First-principles data

Q: What does transition-state theory on r2SCAN+rVV10 give for tetrakis(dimethylamido)hafnium adsorbed on a full inhibitor layer of 1-octanethiol (bound by OctSH + OH* → C8H17S* + H2O; 4.2 per nm²) on amorphous HfO2 with 6.7 OH per nm² (1.19 nm² cell) (remark: not checked against measurements; one patch of a glass that a learned potential made; with estimated vibrations)?
A: The log10 of the rate constant of molecular desorption in s⁻¹ (150 °C) is 12.5.

Task: estimate the transition-state theory on rev-vdW-DF2//r2SCAN+rVV10 result for the reaction Mn(EtCp)2 → Mn(EtCp)* + EtCp* (Mn(EtCp)2 = bis(ethylcyclopentadienyl)manganese) on clean (0001) surface of ruthenium (lateral cell area 1.01 nm², under 10 Pa of gas) (remark: this method missed its lab check on sticking probabilities; crowded by its periodic images; from a constrained structure, not a true saddle; the adsorbed molecule has a nearly broken bond; the gas's spin state is unsure; with estimated vibrations).
Answer: log10 of the net rate per site in s⁻¹, ignoring competing reactions (150 °C) 4.2, log10 of the net rate per site in s⁻¹, ignoring competing reactions (250 °C) 4.2, log10 of the net rate per site in s⁻¹, ignoring competing reactions (350 °C) 4.1 and log10 of the net rate per site in s⁻¹, ignoring competing reactions (450 °C) 4.1

Task: estimate the r2SCAN+rVV10 result for the reaction Ta(NtBu)(NMe2)3 → C10H26N4Ta* + H* (by C-H scission; Ta(NtBu)(NMe2)3 = (tert-butylimido)tris(dimethylamido)tantalum) at a full inhibitor layer of aniline (bound by aniline → C6H6N* + ½ H2; 5.4 per nm²), less one molecule per cell, on clean (111) surface of copper (simulation cell cross-section 1.48 nm²) (remark: not checked against measurements).
Answer: transition-state energy (relative to the separated reactants) 1.17 eV, activation barrier (from the adsorbed state) 1.87 eV and shift of the transition-state energy by the inhibitor (inhibited less uninhibited surface, each at its best site) 2.18 eV

Q: What does r2SCAN+rVV10 give for the reaction O-H* + Ru(EtCp)2 → O-Ru(EtCp)* + EtCpH (Ru(EtCp)2 = bis(ethylcyclopentadienyl)ruthenium) at a full inhibitor layer of (dimethylamino)dimethyl(octyl)silane (bound by SiMe2(nOct)(NMe2) + H* → SiC10H23* + C2H7N; 2.8 per nm²), less one molecule per cell, on amorphous SiO2 with 4.1 OH per 100 Å² of surface (simulation cell cross-section 1.45 nm²) (remark: an unconfirmed saddle; one patch of a glass that a learned potential made; the reference layer relaxed to a lower form; the slab has a lower form)?
A: The Bader charge of the reacting O atom at the transition state is -1.55 e, the Bader charge of the reacting H atom at the transition state is 0.12 e, the Bader charge of the reacting Ru atom at the transition state is 0.80 e and the Bader charge of the reacting C atom at the transition state is -0.05 e.

Q: What does transition-state theory on r2SCAN+rVV10 give for H2 adsorbed on model native oxide of copper, Cu2O(100) with 5.6 bridging OH per nm², holding the surface product of O-H* + WF6 → O-WF5* + HF (simulation cell cross-section 1.43 nm²) (remark: not checked against measurements)?
A: The Arrhenius activation energy of molecular desorption (250 °C) is 0.01 eV, the log10 of the prefactor of molecular desorption in s⁻¹ (250 °C) is 13.0, the log10 of the rate constant of molecular desorption in s⁻¹ (150 °C) is 12.9, the log10 of the rate constant of molecular desorption in s⁻¹ (250 °C) is 12.9, the log10 of the rate constant of molecular desorption in s⁻¹ (350 °C) is 12.9 and the log10 of the rate constant of molecular desorption in s⁻¹ (450 °C) is 12.9.

Task: estimate the r2SCAN+rVV10 result for the reaction O-H* + MoF6 → O-MoF5* + HF on rutile SnO2(110) terminated by 4.7 terminal and 4.7 bridging OH groups per nm² (simulation cell cross-section 1.29 nm²) (remark: this method missed its lab check on barriers; a lower path may exist; a proton moves first, over the path's highest saddle; includes a surface proton's move; other bonds change too; sensitive to the slab's thickness).
Answer: activation barrier (from the adsorbed state) 0.37 eV

Q: What does transition-state theory on ωB97M-V//r2SCAN+rVV10 give for HfCl4 adsorbed on a full inhibitor layer of butanethiol (bound by BuSH + OH* → C4H9S* + H2O; 5.8 per nm²), less one molecule per cell, on hydroxylated hexagonal La2O3(0001), with 10.0 OH per nm² (1.20 nm² cell, gas at 10 Pa) (remark: not checked against measurements; the slab has a lower form; the surface has many forms, and lower ones may exist; with estimated vibrations)?
A: The log10 of the equilibrium fractional coverage by the intact molecule, ignoring reactions (250 °C) is -7.2.

Q: What does optB88-vdW//r2SCAN+rVV10 give for the reaction [C4H9O3P]H* + Hf(NMe2)4 → [C4H9O3P]Hf(NMe2)3* + HNMe2 (Hf(NMe2)4 = tetrakis(dimethylamido)hafnium) at a full inhibitor layer of butylphosphonic acid (bound by BuPO3H2 + OH* → PC4H10O3* + H2O; 3.4 per nm²) on a-MoO3 surface (4.1 OH nm⁻²) representing the native oxide of molybdenum (simulation cell cross-section 1.46 nm²) (remark: not checked against measurements; a chelated product may be lower; its electronic state is in doubt; may be too low, as electrons probably enter the slab's coarsely sampled conduction band; one patch of a glass that a learned potential made)?
A: The reaction energy (from the separated reactants to the separated products) is -2.14 eV.

Q: What does optB88-vdW//r2SCAN+rVV10 give for the reaction Mo(CO)6 → Mo(CO)5* + CO* at a full inhibitor layer of aniline (bound by aniline → C6H6N* + ½ H2; 2.7 per nm²), less one molecule per cell, on clean (110) surface of tungsten (simulation cell cross-section 1.48 nm²) (remark: not checked against measurements; other bonds change too)?
A: The reaction energy (from the separated reactants to the adsorbed products) is -3.66 eV.

Task: estimate the transition-state theory on ωB97M-V//r2SCAN+rVV10 result for the reaction Si-H* + Si3H8 → Si-SiH2(SiH3)* + SiH4 on H-terminated Si(110) (one H per top-layer Si atom) (lateral cell area 1.25 nm², under 10 Pa of gas) (remark: r2SCAN+rVV10 missed its lab check on sticking probabilities; with estimated vibrations).
Answer: log10 of the net rate per site in s⁻¹, ignoring competing reactions (150 °C) -28.6, log10 of the net rate per site in s⁻¹, ignoring competing reactions (250 °C) -23.2, log10 of the net rate per site in s⁻¹, ignoring competing reactions (350 °C) -19.6 and log10 of the net rate per site in s⁻¹, ignoring competing reactions (450 °C) -16.9

Task: estimate the optB88-vdW//r2SCAN+rVV10 result for the reaction [C5H4N]* + MoF6 → F* + [C5H4N]MoF5* at a full inhibitor layer of pyridine (bound by pyridine → C5H4N* + ½ H2; 4.6 per nm²) on bare Mo(110) (1.54 nm² cell) (remark: not checked against measurements; from a constrained structure, not a true saddle).
Answer: transition-state energy (relative to the separated reactants) -0.20 eV

Task: estimate the transition-state theory on rev-vdW-DF2//r2SCAN+rVV10 result for the reaction Ru(EtCp)2 → C14H17Ru* + H* (by C-H scission, on the surface's metal atoms; Ru(EtCp)2 = bis(ethylcyclopentadienyl)ruthenium) at a full inhibitor layer of (dimethylamino)dimethyl(octyl)silane (bound by SiMe2(nOct)(NMe2) → SiC12H28N* + ½ H2; 1.1 per nm²) on bare TiN(100) (1.78 nm² cell, gas at 10 Pa) (remark: not checked against measurements; assumes that the H is carried off; its electronic state is in doubt; with estimated vibrations).
Answer: log10 of the net rate per site in s⁻¹, ignoring competing reactions (150 °C) -15.2, log10 of the net rate per site in s⁻¹, ignoring competing reactions (250 °C) -12.5 and log10 of the net rate per site in s⁻¹, ignoring competing reactions (350 °C) -10.6

Q: What does r2SCAN+rVV10 give for the reaction [C2H5O]* + MoCl5 → Cl* + [C2H5O]MoCl4* at a full inhibitor layer of ethanol (bound by EtOH → C2H5O* + H*; 5.1 per nm²), less one molecule per cell, on clean C54-TiSi2(001) (simulation cell cross-section 1.57 nm²) (remark: not checked against measurements; the slab has a lower form)?
A: The reaction energy (from the separated reactants to the adsorbed products) is -1.95 eV and the reaction energy (from the separated reactants to the separated products) is 0.01 eV.

Task: estimate the transition-state theory on r2SCAN+rVV10 result for H2 adsorbed on β-Si3N4(0001) with 6.0 OH and 6.0 NH per nm², carrying the product of O-H* + Mo(C6H6)2 → O-Mo(C6H6)(C6H6·H)* (simulation cell cross-section 1.50 nm²) (remark: not checked against measurements; the slab has a lower form).
Answer: log10 of the prefactor of molecular desorption in s⁻¹ (250 °C) 12.8, log10 of the rate constant of molecular desorption in s⁻¹ (250 °C) 12.9, log10 of the rate constant of molecular desorption in s⁻¹ (350 °C) 12.9 and log10 of the rate constant of molecular desorption in s⁻¹ (450 °C) 12.9

Q: What does rev-vdW-DF2//r2SCAN+rVV10 give for the reaction Ru(tmm)(CO)3 → Ru(tmm)(CO)2* + CO* (Ru(tmm)(CO)3 = tricarbonyl(trimethylenemethane)ruthenium) at a full inhibitor layer of (dimethylamino)trimethylsilane (bound by SiMe3(NMe2) → SiC5H14N* + H*; 2.7 per nm²), less one molecule per cell, on bare Si-Co-Si-terminated CoSi2(111) surface (simulation cell cross-section 1.10 nm²) (remark: not checked against measurements)?
A: The reaction energy (from the separated reactants to the adsorbed products) is -1.45 eV.

Task: estimate the transition-state theory on rev-vdW-DF2//r2SCAN+rVV10 result for the reaction Ge-H* + SiH3Cl → Ge-Cl* + SiH4 on H-covered Si0.5Ge0.5(100)-(2×1) in which both atoms of every dimer carry one H each (lateral cell area 1.22 nm², under 10 Pa of gas) (remark: this method missed its lab check on sticking probabilities; one random arrangement of the alloy).
Answer: log10 of the net rate per site in s⁻¹, ignoring competing reactions (150 °C) -13.0, log10 of the net rate per site in s⁻¹, ignoring competing reactions (250 °C) -10.3, log10 of the net rate per site in s⁻¹, ignoring competing reactions (350 °C) -8.4 and log10 of the net rate per site in s⁻¹, ignoring competing reactions (450 °C) -7.0

Task: estimate the rev-vdW-DF2//r2SCAN+rVV10 result for tricarbonyl(trimethylenemethane)ruthenium adsorbed on a full inhibitor layer of aniline (bound by aniline → C6H6N* + H*; 2.7 per nm²), less one molecule per cell, on bare amorphous Al2O3 surface (simulation cell cross-section 1.11 nm²) (remark: not checked against measurements; one patch of a glass that a learned potential made).
Answer: molecular adsorption energy (negative if bound) -0.85 eV

Task: estimate the transition-state theory on rev-vdW-DF2//r2SCAN+rVV10 (no better than guessing on published processes) result for the initial uptake of dimethylbis(methylcyclopentadienyl)hafnium with no inhibitor on clean TiN(100) vs. a-SiO2 with 4.1 OH/nm² (precursor partial pressure 10 Pa) (remark: this method missed its lab check on sticking probabilities; first steps on ideal surfaces, not a film's selectivity; one patch of a glass that a learned potential made; the limits are for a further step that takes 1 s or no time; the slab has a lower form; this approach missed its lab check on selectivity; uptake on TiN(100) may be too high).
Answer: lower limit of log10 of the uptake rate on TiN(100) over that on SiO2 (150 °C) -10.1, lower limit of log10 of the uptake rate on TiN(100) over that on SiO2 (250 °C) -8.1, lower limit of log10 of the uptake rate on TiN(100) over that on SiO2 (350 °C) -6.7, upper limit of log10 of the uptake rate on TiN(100) over that on SiO2 (150 °C) -6.9, upper limit of log10 of the uptake rate on TiN(100) over that on SiO2 (250 °C) -5.5 and upper limit of log10 of the uptake rate on TiN(100) over that on SiO2 (350 °C) -4.5

Q: What does transition-state theory on optB88-vdW//r2SCAN+rVV10 give for the reaction C4H10O3P* + H2 → BuPO3H2 + H* at a full inhibitor layer of butylphosphonic acid (bound by BuPO3H2 + OH* → PC4H10O3* + H2O; 1.4 per nm²) on W native oxide, modeled as a-WO3 with 4.1 OH/nm² (lateral cell area 1.46 nm², under 10 Pa of gas) (remark: r2SCAN+rVV10 missed its lab check on layers' densities and losses; a lower path may exist; one patch of a glass that a learned potential made; other bonds change too)?
A: The log10 of the net rate per site in s⁻¹, ignoring competing reactions (150 °C) is -23.9, the log10 of the net rate per site in s⁻¹, ignoring competing reactions (250 °C) is -18.9, the log10 of the net rate per site in s⁻¹, ignoring competing reactions (350 °C) is -15.5 and the log10 of the net rate per site in s⁻¹, ignoring competing reactions (450 °C) is -13.0.

Q: What does transition-state theory on r2SCAN+rVV10 give for the reaction O-H* + HfCl4 → O-HfCl3* + HCl at a full inhibitor layer of aniline (bound by aniline + OH* → C6H6N* + H2O; 4.9 per nm²), less one molecule per cell, on hydroxylated wurtzite ZnO(0001), with 5.6 bridging OH per nm² (1.44 nm² cell, gas at 10 Pa) (remark: not checked against measurements; from a constrained structure, not a true saddle; the polar slab has an unscreened field; the reference layer relaxed to a lower form; the true top may be higher; with estimated vibrations)?
A: The log10 of the prefactor of the reaction from the adsorbed state in s⁻¹ (250 °C) is 11.6 and the log10 of the rate constant of the reaction from the adsorbed state in s⁻¹ (250 °C) is -0.4.

Task: estimate the transition-state theory on rev-vdW-DF2//r2SCAN+rVV10 result for MoO2Cl2 adsorbed on bare β-Mo2N(001) (simulation cell cross-section 1.44 nm²) (remark: not checked against measurements; its electronic state is in doubt; r2SCAN+rVV10's magnetism here may be an artefact; the slab has a lower form).
Answer: Arrhenius activation energy of molecular desorption (250 °C) 5.05 eV, log10 of the rate constant of molecular desorption in s⁻¹ (150 °C) -40.8, log10 of the rate constant of molecular desorption in s⁻¹ (250 °C) -29.3, log10 of the rate constant of molecular desorption in s⁻¹ (350 °C) -21.5 and log10 of the rate constant of molecular desorption in s⁻¹ (450 °C) -15.9

Task: estimate the transition-state theory on r2SCAN+rVV10 result for the reaction [C4H9S]* + Hf(NMe2)4 → NMe2* + [C4H9S]Hf(NMe2)3 (Hf(NMe2)4 = tetrakis(dimethylamido)hafnium) at a full inhibitor layer of butanethiol (bound by BuSH → C4H9S* + H*; 2.5 per nm²) on bare TiC(100) slab (lateral cell area 1.21 nm², under 10 Pa of gas) (remark: not checked against measurements; from a constrained structure, not a true saddle; the true top may be higher; with estimated vibrations).
Answer: Arrhenius activation energy of the reaction from the adsorbed state (250 °C) 1.20 eV, log10 of the prefactor of the reaction from the adsorbed state in s⁻¹ (250 °C) 9.7, log10 of the rate constant of the reaction from the adsorbed state in s⁻¹ (250 °C) -1.8 and log10 of the reaction probability per collision (250 °C) -13.2

Q: What does transition-state theory on ωB97M-V//r2SCAN+rVV10 give for the reaction N-H* + Ru(EtCp)2 → N-Ru(EtCp)* + EtCpH (Ru(EtCp)2 = bis(ethylcyclopentadienyl)ruthenium) at a full inhibitor layer of (dimethylamino)trimethylsilane (bound by SiMe3(NMe2) + H* → SiC3H9* + C2H7N; 2.5 per nm²) on amorphous Si2N2O with 1.7 NH2, 3.4 OH and 3.4 NH per nm² (1.18 nm² cell, gas at 10 Pa) (remark: not checked against measurements; a higher saddle may lie on the way; from a constrained structure, not a true saddle; its edge-sharing tetrahedra may be unusually reactive; one patch of a glass that a learned potential made; the slab has a lower form; with estimated vibrations)?
A: The log10 of the net rate per site in s⁻¹, ignoring competing reactions (150 °C) is -34.8, the log10 of the net rate per site in s⁻¹, ignoring competing reactions (250 °C) is -28.5 and the log10 of the net rate per site in s⁻¹, ignoring competing reactions (350 °C) is -24.1.

Task: estimate the transition-state theory on rev-vdW-DF2//r2SCAN+rVV10 result for the reaction [C6H6N]* + Ru(tmm)(CO)3 → [C6H6N]Ru(tmm)(CO)2* + CO (Ru(tmm)(CO)3 = tricarbonyl(trimethylenemethane)ruthenium) at a full inhibitor layer of aniline (bound by aniline → C6H6N* + ½ H2; 3.0 per nm²), less one molecule per cell, on clean (111) surface of rhodium (lateral cell area 0.99 nm², under 10 Pa of gas) (remark: not checked against measurements; its electronic state is in doubt; r2SCAN+rVV10's magnetism here may be an artefact; with estimated vibrations).
Answer: Arrhenius activation energy of desorption of the gaseous product (250 °C) 1.84 eV and log10 of the rate constant of desorption of the gaseous product in s⁻¹ (250 °C) -2.0

Task: estimate the transition-state theory on rev-vdW-DF2//r2SCAN+rVV10 result for the reaction Ru(EtCp)2 → C14H17Ru* + H* (by C-H scission; Ru(EtCp)2 = bis(ethylcyclopentadienyl)ruthenium) at a full inhibitor layer of butylphosphonic acid (bound by BuPO3H2 → PC4H10O3* + ½ H2; 5.4 per nm²), less one molecule per cell, on bare Co(0001) (1.47 nm² cell, gas at 10 Pa) (remark: not checked against measurements; assumes that the H is carried off; with estimated vibrations).
Answer: log10 of the net rate per site in s⁻¹, ignoring competing reactions (150 °C) -21.6, log10 of the net rate per site in s⁻¹, ignoring competing reactions (250 °C) -17.8 and log10 of the net rate per site in s⁻¹, ignoring competing reactions (350 °C) -15.1

Task: estimate the rev-vdW-DF2//r2SCAN+rVV10 result for the reaction Ru(EtCp)(dmpd) → Ru(EtCp)* + dmpd* (Ru(EtCp)(dmpd) = (2,4-dimethylpentadienyl)(ethylcyclopentadienyl)ruthenium) on bare cubic TaN(100), distorted (1.54 nm² cell) (remark: r2SCAN+rVV10 missed its lab check on barriers; a higher saddle may lie on the way; a structure isn't fully relaxed; an unconfirmed saddle; crowded by its periodic images; its electronic state is in doubt; the adsorbed molecule has a nearly broken bond; the ideal slab's distortion is peculiar to this cell).
Answer: activation barrier (from the adsorbed state) 1.71 eV

Task: estimate the transition-state theory on HSE06-D3(BJ)//r2SCAN+rVV10 result for the reaction Si3H8 → SiH(SiH3)2* + H* on Ge(100)-p(2×2) (bare surface, buckled dimers) (lateral cell area 1.28 nm², under 10 Pa of gas) (remark: r2SCAN+rVV10 missed its lab check on sticking probabilities; a lower path may exist).
Answer: Arrhenius activation energy of the reaction from the adsorbed state (250 °C) 0.63 eV, log10 of the rate constant of the reaction from the adsorbed state in s⁻¹ (250 °C) 7.2, log10 of the reverse rate constant in s⁻¹ (250 °C) -5.5 and log10 of the reaction probability per collision (250 °C) -1.2

Task: estimate the r2SCAN+rVV10 result for H2 adsorbed on wurtzite CoO(0001) with 5.7 bridging OH per nm² (a model of cobalt's native oxide), carrying the product of Mo(CO)6 → Mo(CO)5* + CO (simulation cell cross-section 1.40 nm²) (remark: not checked against measurements).
Answer: molecular adsorption energy (negative if bound) -0.13 eV

Task: estimate the optB88-vdW//r2SCAN+rVV10 result for MoCl5 adsorbed on 4H-SiC(0001) surface with each outermost Si atom capped by a single H (simulation cell cross-section 0.98 nm²) (remark: not checked against measurements; on the hexagonally stacked one of this polytype's two terraces).
Answer: molecular adsorption energy (negative if bound) -0.49 eV